{"formula": "KNa2Au3AsP", "sg": "#1", "xc": "PET-OMat-S (machine-learned potential)", "G_Hill [GPa]": 8.52, "E_Hill [GPa]": 23.18, "highest Γ-point phonon frequency of the simulation cell [cm-1]": 333.6, "total-energy difference E − E(ordered R3m) [meV/atom]": 0.911, "Poisson's ratio (Voigt–Reuss–Hill average)": 0.361, "longitudinal wave velocity of the polycrystalline aggregate [km s⁻¹]": 2.431}
{"formula": "Cs2MgI4", "sg": "#11", "xc": "PET-MAD-S 1.6+D3(BJ) (machine-learned potential)", "G_Hill [GPa]": 4.95, "E_Hill [GPa]": 12.65, "Poisson's ratio (Voigt–Reuss–Hill average)": 0.277, "longitudinal wave velocity of the polycrystalline aggregate [km s⁻¹]": 1.997, "polycrystalline transverse sound velocity [km s⁻¹]": 1.109, "elastic Debye temperature θ_D [K]": 101.9}
{"formula": "C3H3IN2O3", "sg": "#11", "xc": "rVV10", "G_Hill [GPa]": 6.15, "E_Hill [GPa]": 16.14, "Poisson's ratio (Voigt–Reuss–Hill average)": 0.313}
{"formula": "BeHgSiSe4", "sg": "I-4", "xc": "r2SCAN meta-GGA", "G_Hill [GPa]": 25.51, "E_Hill [GPa]": 64.65, "elastic stiffness c11 [GPa]": 69.04, "elastic stiffness c12 [GPa]": 30.13, "elastic stiffness c13 [GPa]": 37.78}
{"formula": "ordered Cd0.6Hg0.4Te", "sg": "#44", "xc": "BEEF-vdW", "G_Hill [GPa]": 11.70, "E_Hill [GPa]": 31.19, "Poisson's ratio (Voigt–Reuss–Hill average)": 0.333, "longitudinal wave velocity of the polycrystalline aggregate [km s⁻¹]": 2.774, "polycrystalline transverse sound velocity [km s⁻¹]": 1.389, "elastic Debye temperature θ_D [K]": 138.4}
{"formula": "NaLaSi2O6", "sg": "#123", "xc": "SevenNet-l3i5 (machine-learned potential)", "G_Hill [GPa]": 92.07, "E_Hill [GPa]": 234.4, "elastic stiffness c11 [GPa]": 226.1, "elastic stiffness c12 [GPa]": 141.2, "elastic stiffness c13 [GPa]": 147.3, "elastic stiffness c33 [GPa]": 223.4}
{"formula": "Hf2V2C3N", "sg": "#166", "xc": "PET-MAD-S 1.6 (machine-learned potential)", "G_Hill [GPa]": 178.5, "E_Hill [GPa]": 426.9, "elastic stiffness c11 [GPa]": 463.9, "elastic stiffness c12 [GPa]": 134.3, "elastic stiffness c13 [GPa]": 108.1, "elastic stiffness c33 [GPa]": 478.0}
{"formula": "Pb4SnSe2Te3", "sg": "R3m", "xc": "MACE-MPA-0 (machine-learned potential)", "G_Hill [GPa]": 20.57, "E_Hill [GPa]": 52.62, "elastic stiffness c11 [GPa]": 65.83, "elastic stiffness c12 [GPa]": 22.60, "elastic stiffness c13 [GPa]": 30.86, "elastic stiffness c33 [GPa]": 56.74}
{"formula": "SrLaFeSnO6", "sg": "#7", "xc": "GGA-PBEsol", "remark": "not the ground state", "G_Hill [GPa]": 71.28, "E_Hill [GPa]": 186.3, "largest local magnetic moment (spin contribution) [μ_B]": 3.879, "Poisson's ratio (Voigt–Reuss–Hill average)": 0.307, "longitudinal wave velocity of the polycrystalline aggregate [km s⁻¹]": 6.269, "polycrystalline transverse sound velocity [km s⁻¹]": 3.309}
{"formula": "AgNaAl2Te4", "sg": "I-4", "xc": "PET-OMat-S (machine-learned potential)", "G_Hill [GPa]": 8.62, "E_Hill [GPa]": 23.78, "elastic stiffness c11 [GPa]": 45.60, "elastic stiffness c12 [GPa]": 27.51, "elastic stiffness c13 [GPa]": 28.90, "elastic stiffness c33 [GPa]": 35.07}
{"formula": "Pb3Zn3S2Se4", "sg": "Cm", "xc": "MACE-MPA-0 (machine-learned potential)", "G_Hill [GPa]": 5.71, "E_Hill [GPa]": 16.10, "Poisson's ratio (Voigt–Reuss–Hill average)": 0.409, "longitudinal wave velocity of the polycrystalline aggregate [km s⁻¹]": 2.567, "polycrystalline transverse sound velocity [km s⁻¹]": 1.007, "elastic Debye temperature θ_D [K]": 110.1}
{"formula": "InGa3N2As2", "sg": "R3m", "case": "at 8 GPa", "xc": "r2SCAN meta-GGA", "G_Hill [GPa]": 42.13, "E_Hill [GPa]": 113.5, "elastic stiffness c11 [GPa]": 180.1, "elastic stiffness c12 [GPa]": 79.44, "elastic stiffness c13 [GPa]": 84.44, "elastic stiffness c33 [GPa]": 270.3}